MgCd3Zn2O6 (Pm), neutral Zn-on-Cd antisite (site 2 of 3), 24-atom cell
functional: r2SCAN
average outward movement of the atoms coordinating the defect site: -0.169 angstrom
largest displacement of a host atom: 0.240 angstrom

BaAgGa6 (P4/mmm), neutral N interstitial, 32-atom cell
functional: HSE06
remark: doubtful: the average over energy may be far from the value at the Fermi level itself, and can even change the other way
DOS near EF (about ±0.4 eV): 0.224 states/eV per atom

GdSI (No. 59), ultrathin sheet, 2-layer stack
functional: HSE06+D3(BJ)
orientationally averaged effective hole mass (harmonic average): 0.418 m0
largest on-site spin moment: 7.018 Bohr magnetons

ZnGa8Al2 (No. 123), neutral Ga-site vacancy (V_Ga) (site 2 of 3), 33-atom supercell
functional: r2SCAN+SOC
DOS near EF (about ±0.4 eV): 0.363 states/eV per atom

L10 NbIr, substitutional Bi on the Nb site (Bi_Nb), 1 out of 16
functional: PET-OMat-S (machine-learned potential)
substitution energy: 2.17 eV

super-Cmcm indium antimonide, substitutional Li on the In site (Li_In) (site 1 of 2), 1 out of 12
functional: PBEsol
substitution energy: -0.37 eV

Zr2PdNiCu2In2 (No. 115), substitutional Cd on the Cu site (Cd_Cu) (site 2 of 2), 1 out of 8
functional: r2SCAN
unit-cell edge length a: 4.530 angstrom
c lattice constant: 6.513 angstrom
average bond length at the dopant site (8 nearest neighbors): 2.913 angstrom
change in average atomic volume: 1.528 %

BaAg2 (No. 65), substitutional In on the Ag site (In_Ag), 1 out of 16
functional: r2SCAN
DOS near EF (about ±0.4 eV): 0.479 states/eV per atom

BaCaSb(100) (No. 129), t_film = 9.9 Å
functional: r2SCAN+D3(BJ)+SOC
DOS near EF (about ±0.2 eV): 0.962 states/eV per atom

ZrMn6AlSn5 (P-6m2)
functional: AM05
remark: doubtful: it includes the strain energy of another functional's geometry
formation energy per atom: -0.18 eV atom⁻¹

CaNi2O5 (No. 63), substitutional Cu on the Ni site (Cu_Ni), 25% Cu substitution
functional: PBEsol+SOC
remark: not the ground state
DOS near EF (about ±0.4 eV): 0.505 states/eV per atom
largest on-site spin moment: 0.902 Bohr magnetons
maximum absolute local orbital moment: 0.080 Bohr magnetons

BaCu2HfSe4(001) (No. 23), t_film = 12.7 Å
functional: PBEsol
ionization potential (IP): 5.20 eV

RbSnBi (No. 186), neutral Sn-site vacancy (V_Sn), 24-atom supercell
functional: AM05
computed ε(lowest unoccupied) − ε(highest occupied): 0.000 eV

Ti8N3O (No. 12)
functional: PBEsol+DMFT
largest long-lived d-shell local moment in the paramagnetic state: 0.128 Bohr magnetons
maximum instantaneous local moment of a d shell: 1.553 Bohr magnetons

TaNbNi2Al4 (No. 8), substitutional Zr on the Ta site (Zr_Ta), 1 out of 4
functional: PBEsol
substitution energy: -0.81 eV

LuBiO3 (No. 9), substitutional Sb on the Bi site (Sb_Bi) (3-fold site), 1 out of 8
functional: r2SCAN
remark: doubtful: it includes the strain energy of another functional's geometry
substitution energy: -0.33 eV

K2Pb2AsSb (P3m1), (11-20) surface, 6.6 Å film
functional: HISS
ionization potential (IP): 3.77 eV

Ag4Hg2Sn2Se7S (No. 6)
functional: HSE06
remark: doubtful: it includes the strain energy of another functional's geometry
ΔE_mix vs. Pmn21 Ag2HgSnSe4 and Pmn21 Ag2HgSnS4: 0.402 meV per atom

SnGeCSi5 (P222)
functional: r2SCAN
bulk elastic modulus: 95 GPa

Nb2CuCS2(11-20) (No. 156), t_film = 6.6 Å
functional: HSE06
DOS near EF (about ±0.2 eV): 0.132 states/eV per atom

Mg2Zn4S5N (No. 7), widely separated impurity pair
functional: HSE06
computed max. energy gap near EF: 3.227 eV
computed ε(lowest unoccupied) − ε(highest occupied): 0.000 eV

IrCo2Ni, (11-20) film, about 8 Å thick
functional: TM
DOS near EF (about ±0.2 eV): 1.149 states/eV per atom
spin polarization near the Fermi level: -49.36 %
largest on-site spin moment: 2.026 Bohr magnetons

La8Bi2Sb3AsTe2 (No. 2)
functional: PBEsol
volume per atom: 33.1 Å^3/atom

Ag2ZnSnS4 (I-42m), Lu substituting for Ag, 1 in 8
functional: HSE06
computed max. energy gap near EF: 0.898 eV
computed ε(lowest unoccupied) − ε(highest occupied): 0.000 eV

Ca5ZnO6 (No. 12), substitutional Bi on the Ca site (Bi_Ca) (site 3 of 3), 1 out of 20
functional: WC
computed max. energy gap near EF: 2.810 eV
computed ε(lowest unoccupied) − ε(highest occupied): 0.000 eV

Cd3Zn2SeTe4 (No. 119)
functional: HSE06
formation energy per atom: -0.62 eV atom⁻¹

Y6SiSe3S2 (C2/m)
functional: PBEsol
formation energy per atom: -1.85 eV atom⁻¹

Au5Cu4Ga2 (No. 12)
functional: HSE06
DOS near EF (about ±0.4 eV): 0.230 states/eV per atom

Au5Ag2In6Sb2 (No. 1), neutral Au-site vacancy (V_Au) (site 4 of 5), 30-atom host supercell, chemical potentials taken from the elemental phases
functional: HSE06
remark: doubtful: it includes the strain energy of another functional's geometry
formation energy: 0.67 eV

PtPd2Ge4 (R-3m), (11-20) surface, 7.9 Å film
functional: HSE06
DOS near EF (about ±0.2 eV): 0.384 states/eV per atom

Pb4Sn4Se2Te3S3 (C2/m)
functional: r2SCAN+rVV10
volume per atom: 28.7 Å^3/atom

YNbSi (P4/nmm), (100) surface, 7.9 Å film
functional: LDA
remark: doubtful: it includes the strain energy of another functional's geometry
surface energy per unit area: 2.08 J m⁻²